{"formula": "HfZr3S8", "case": "Te substituting for S (next to 3 Zr) in a sheet, 1 in 24", "xc": "LDA", "electron affinity [eV]": 5.53}
{"formula": "BiSbSeTe2", "sg": "R-3m", "case": "sheet, 3 layers", "xc": "HSE06+D3(BJ)", "remark": "doubtful", "electron affinity [eV]": 4.45}